Computed values

When a C atom (in C7H11Ru; bonded to 3 H and C; one of 2 alike) of the adsorbed product of the step O-H* + Ru(EtCp)(dmpd) → O-Ru(dmpd)* + EtCpH (dmpd = 2,4-dimethylpentadienyl) on SiO2(101) (α-cristobalite, single SiOH: 4.9 nm⁻²) (surface coverage 0.61 nm⁻²) is calculated with PBEsol ΔSCF on r2SCAN+rVV10 geometries (remark: not checked against measurements; the product may have lower forms), the core-level C 1s binding-energy shift (relative to C bonded to 3 H and C in gaseous Ru(EtCp)(dmpd), 1.52 Å from its heavy neighbour) is 0.19 eV.
We ran optB88-vdW//rev-vdW-DF2 on Ta(HCl)(NH)Cl on N-terminated ε-TaN(10-11) (remark: the same calculation in rev-vdW-DF2 missed its lab check; some starts fell apart, so it may be short-lived) and found that its formation energy w.r.t. Ta(s) + HCl(g) + NH3(g) + H2(g) is -3.87 eV.
We ran detailed balance with unit sticking on r2SCAN+rVV10//rev-vdW-DF2 on CH2CCHCCH(ads) on Mo(321) (remark: the same calculation in rev-vdW-DF2 missed its lab check on binding energies) and found that its desorption rate constant at 200 °C, log10(k/s⁻¹) is -48.3, its desorption rate constant at 300 °C, log10(k/s⁻¹) is -36.4 and its desorption rate constant at 400 °C, log10(k/s⁻¹) is -28.1.
We ran DD-r2SCAN on a hydrogen–hydrogen defect pair (H_i–H_i) in monoclinic HfO2 (net spin moment: 1 μB for charge -1, 0 μB for charge -2, metastable defect configuration for charge -2) (remark: one charge is never the lowest (negative U); the pair isn't bound at some charges; such values missed their lab check) and found that its energy released on relaxing charge state -1 from the equilibrium geometry of charge state -2 to its own is 2.61 eV and its energy released on relaxing charge state -2 from the equilibrium geometry of charge state -1 to its own is 2.33 eV.
When Si3N4 [P63/m] (β-Si3N4-type structure, in shear on (11-20) along [0001], other stresses relaxed) is calculated with DFT-r2SCAN (remark: this method missed its lab check; the crystal gives way abruptly), the τ_ideal (true shear stress, first peak) is 23.8 GPa.
When a Ga atom (neighbours O at 1.89, 1.89, 1.92 and 2.01 Å; H at 1.75 Å; nearest metal Ga at 2.95 Å; 1.75 Å from the defect) at interstitial H (charge -1; as H on metal; nearest metals Ga at 1.8 Å, In at 2.0 Å, Zn at 2.3 Å, Ga at 2.9 Å and In at 3.2 Å) in amorphous InGaZnO4 is calculated with HSE06 on r2SCAN geometries (remark: such values missed their lab check; a learned potential made the glass; usually not the lowest form at this charge; includes a lasting rearrangement of the glass), the ⁷¹Ga NMR quadrupolar coupling parameter C_Q is 16.4 MHz and the quadrupolar asymmetry parameter ηQ is 0.25.
When the polar Pca2₁ phase of ZrO2 with 3.12 cat.% Y and 3.12 cat.% Nb (fully relaxed, single Zr30YNbO64 SQS) is calculated with DFT-PBEsol (remark: not checked against measurements), the lattice parameter a is 5.260 Å, the b is 5.054 Å and the cell length c is 5.075 Å.
When Pd on Si's site in diamond cubic Si [Fd-3m] (net spin 0 μB at charge 0 and 1 μB at charge -1) is calculated with HISS (remark: the spin is unsure; such values missed their lab check), the emission linewidth at 0 K for electron capture by the 0 charge state is 0.12 eV.